{"formula": "TiN(111) with a full layer of O where the next N would be and H on 1/3 of those O", "case": "band of the antisymmetric Ti-O stretch of OH bonded to three Ti (mixed with the antisymmetric Ti-O stretch of O bonded to Mo and three Ti; 5 modes per cell) at the reacting site after the step O-H* + MoO2Cl2 → O-MoO2Cl* + HCl, slab model with a cell area of 0.9 nm²", "xc": "GGA-PBEsol", "remark": "an idealized termination; the product may have lower forms", "average length of the stretching bonds [Å]": 2.110}
{"formula": "hydroxylated α-Al2O3(0001) (15.3 bridging OH/nm²)", "case": "band of the O-H stretch of hydrogen-bonded OH bonded to two Al and Ru (one mode per cell) at the reacting site after the step Ru(chd)(CO)3 → Ru(chd)(CO)2* + CO (chd = 1,3-cyclohexadiene), slab model with a cell area of 1.4 nm²", "xc": "r²SCAN+rVV10", "remark": "the product may have lower forms", "average length of the stretching bonds [Å]": 0.981, "Cartesian IFC between the bonded atoms in the bond direction [eV/Å²]": 41.0, "H···O H-bond distance [Å]": 2.06}
{"formula": "(0001) face of beta-Si3N4 carrying 6.0 NH2 sites and 6.0 NH sites per nm²", "case": "band of the free N-H stretch of weakly hydrogen-bonded NH2 bonded to Si (one mode per cell) at the reacting site before the step N-HfCl2(NH2)* + NH3 → N-HfCl(NH2)2* + HCl (earlier: HfCl4 binds at N-H and loses Cl as HCl, then NH3 replaces the grafted group's Cl with NH2, releasing HCl), slab model with a cell area of 1.5 nm²", "xc": "r²SCAN+rVV10", "average length of the stretching bonds [Å]": 1.013, "Cartesian IFC between the bonded atoms in the bond direction [eV/Å²]": 41.5}
{"formula": "OH-terminated α-cristobalite SiO2(101) with 4.9 single Si-OH groups per nm²", "case": "band of the Si-O stretch of OH bonded to Si (mixed with the bend of OH bonded to Si; motion of the slab's own bonds; the lower in wavenumber of 2 such; 3 modes per cell) at the reacting site before the step Sn-O-H* + HfCl4 → Sn-O-HfCl3* + HCl (earlier: SnCl4 binds at O-H and loses Cl as HCl, then H2O replaces the grafted group's Cl with OH, releasing HCl (three times)), slab model with a cell area of 1.6 nm²", "xc": "GGA-PBEsol", "average length of the stretching bonds [Å]": 1.634}
{"formula": "GaN(0001), with OH on three in four of the top Ga atoms and H2O on the rest", "case": "band of the O-H stretch of weakly hydrogen-bonded OH bonded to Ga (the higher in wavenumber of 2 such; one mode per cell), 1.0 nm² cell", "xc": "r²SCAN+rVV10", "remark": "the slab has an unscreened polarization field", "average length of the stretching bonds [Å]": 0.964, "Cartesian IFC between the bonded atoms in the bond direction [eV/Å²]": 49.0, "H···O H-bond distance [Å]": 2.59}
{"formula": "bare (111)-oriented Rh", "case": "band of the symmetric Rh-C stretch of CH3 bonded to two Rh (one mode per cell) at the reacting site after the step OMe* → O* + CH3* (earlier: OMe is adsorbed alone), slab model with a cell area of 1.0 nm²", "xc": "GGA-PBEsol", "remark": "the product may have lower forms", "average length of the stretching bonds [Å]": 2.117}
{"formula": "Si(110) surface with all other sites capped by H", "case": "band of the Si-H stretch of SiH bonded to Ge and two Si (one mode per cell) beside the reacting site before the step SiH2Cl2(g) → SiH2Cl* + Cl* (at two bonded surface atoms (bare Si and bare Ge)), slab model with a cell area of 1.3 nm²", "xc": "r²SCAN+rVV10", "average length of the stretching bonds [Å]": 1.497, "Cartesian IFC between the bonded atoms in the bond direction [eV/Å²]": 15.6}
{"formula": "bare Ir(111)", "case": "band of the antisymmetric C-H stretch of CH2 bonded to C and Ir (one mode per cell) at the reacting site after the step ZnEt2 → ZnEt* + Et*, 1.0 nm² cell", "xc": "rev-vdW-DF2", "remark": "the product may have lower forms", "average length of the stretching bonds [Å]": 1.103}
{"formula": "amorphous InGaZnO4 with 6.9 OH per nm²", "case": "band of the antisymmetric W-F stretch of F bonded to W (mixed with the W-O stretch of OH bonded to Ga and W; the lower in wavenumber of 2 such; one mode per cell) at the reacting site before the step O-WF5* + H2O → O-WF4(OH)* + HF (earlier: WF6 binds at O-H and loses F as HF), 1.2 nm² cell", "xc": "r²SCAN+rVV10", "remark": "one small patch, and a learned potential made the glass", "average length of the stretching bonds [Å]": 1.911, "Cartesian IFC between the bonded atoms in the bond direction [eV/Å²]": 17.3}
{"formula": "clean β-Ga2O3(010) slab", "case": "band of the symmetric C-H stretch of CH3 bonded to Si (3 modes per cell) at the reacting site after the step SiMe3(NMe2) → SiMe3* + NMe2*, slab model with a cell area of 1.4 nm²", "xc": "rev-vdW-DF2", "remark": "the product may have lower forms", "average length of the stretching bonds [Å]": 1.105}
{"formula": "bare Mo(110)", "case": "band of the C-H stretch of CH3 bonded to N (the lower in wavenumber of 2 such; 2 modes per cell) at the reacting site before the step NMe2* → NMe* + CH3* (earlier: NMe2 is adsorbed alone), 1.1 nm² cell", "xc": "GGA-PBEsol", "average length of the stretching bonds [Å]": 1.121}
{"formula": "hydroxylated monoclinic HfO2(-111) slab carrying 2.3 bridging and 2.3 terminal OH groups per square nanometer", "case": "band of the Hf-F stretch of F bonded to Hf and W (mixed with the antisymmetric W-F stretch of F bonded to Hf and W; skeletal bend at W bonded to five F and two O; the lower in wavenumber of 2 such; one mode per cell) at the reacting site after the step O-H* + WF6 → O-WF5* + HF, slab model with a cell area of 1.3 nm²", "xc": "GGA-PBEsol", "remark": "other bonds also changed, which the equation doesn't show; the product may have lower forms", "average length of the stretching bonds [Å]": 2.122}